With HSE06 hybrid DFT, we obtain for the Ni$_{\mathrm{Ge}}$ defect in tetragonal GeO$_{2}$ (Q = -2, S = 1, pseudo-D2h symmetry) an integrated spin density summed over all Ge sites of 0.01 electrons, an integrated spin density summed over all Ni sites of 1.74 electrons and an integrated spin density summed over all O sites of 0.25 electrons. With G0W0@ωB97X-D3(BJ)//ωB97X-D3(BJ), we obtain for gaseous CF2Br (name: bromodifluoromethyl radical) (remark: not checked against measurements) a binding energy of occupied level 1, counted from the highest, with levels of like energy grouped of 9.9 eV, a binding energy of occupied level 2, counted from the highest, with levels of like energy grouped of 11.9 eV, a binding energy of occupied level 3, counted from the highest, with levels of like energy grouped of 12.4 eV, a binding energy of occupied level 4, counted from the highest, with levels of like energy grouped of 14.8 eV, a binding energy of occupied level 5, counted from the highest, with levels of like energy grouped of 15.3 eV and a binding energy of occupied level 6, counted from the highest, with levels of like energy grouped of 16.3 eV. With r2SCAN+rVV10//rev-vdW-DF2, we obtain for the reaction Mo(PF3)6* → Mo(PF3)5* + PF3* on Mo(110) precovered with 4.6 N per nm² (1.75 nm² cell) (remark: this method puts whole depositions too far uphill; the layer rearranges into a higher form than its reference, and a lower one may exist; an adsorbed state may be short-lived; the search may have missed a lower arrangement of the layer) a ΔE$_{rxn}$ (species adsorbed separately) of -2.70 eV. Calculations on an O vacancy with added 2 F near the interface of monoclinic HfO2(001) on amorphous SiO2 (1.5 Å into the monoclinic HfO2 from interface 1) with HSE06 hybrid DFT (remark: one site in one model; not checked against measurements) yield an energy required to remove 2 F as free atoms, with the charge staying at 0 of 12.24 eV, an energy required to remove 2 F as free atoms, with the charge staying at -1 of 12.07 eV, an energy required to remove 2 F as free atoms, with the charge staying at -2 of 11.93 eV and a binding energy (positive if bound) relative to 2 free F atoms (Fermi level at the CBM of monoclinic HfO2) of 12.07 eV. Calculations on the B$_{\mathrm{N}}$ defect in cubic BN (F$\bar{4}$3m) (charge -1, spin 1/2, about C3v symmetry, nucleus: B with 3 N at 1.57 to 1.59 Å and 1 B at 1.60 Å, 1.6 Å from the atom with the most spin, mean of 3 alike) with HSE06 hybrid DFT (remark: in a test radical the isotropic part was over 25% off the all-electron value) yield an isotropic component of the boron-11 hyperfine interaction of 5.83 MHz and a ¹¹B anisotropic hyperfine constant b (A∥ = a + 2b) of 4.04 MHz. Calculations on the removal of one surface atom as TiCl4(g) on (001)-oriented anatase-phase TiO$_{2}$ with HCl adsorbed on its previously bare surface at an areal density of 5.5 nm⁻² (1.28 nm² surface cell) with rev-vdW-DF2//r2SCAN+rVV10 (remark: not checked against measurements; a rebuilt layer, which a real surface needn't reach; an upper bound; the starting surface has a lower form) yield an energy required for removal at the least strongly held site found, any ligands being taken from the surface of 2.92 eV. Calculations on CH2N(CH2)CH2CH2N adsorbed on Co/Si-terminated CoSi2(110) with rev-vdW-DF2 yield a nearest surface Co distance from adsorbate C of 2.00 Å, a nearest surface Co distance from adsorbate N of 2.01 Å, a nearest surface Si distance from adsorbate C of 1.97 Å, a nearest surface Si distance from adsorbate N of 1.76 Å, a longest C–N bond in the adsorbed species of 1.48 Å and a r(C–C) within the adsorbate of 1.53 Å. Calculations on the Al$_{\mathrm{Ga}}$-Li$_{\mathrm{i}}$ complex in monoclinic Ga$_{2}$O$_{3}$ (charge state +1, at the Ga site coordinated by 6 O at 1.94–2.07 Å) with r2SCAN meta-GGA yield an O Bader charge (one atom, 1.0 Å from the defect center) of -1.43 e, an O Bader charge (one atom, 2.0 Å from the defect center) of -1.39 e, an O Bader charge (one atom, 2.3 Å from the defect center) of -1.40 e, an O Bader charge (one atom, 2.5 Å from the defect center) of -1.34 e, a Ga Bader charge (one atom, 2.5 Å from the defect center) of 1.88 e and a Ga Bader charge (one atom, 2.6 Å from the defect center) of 1.89 e.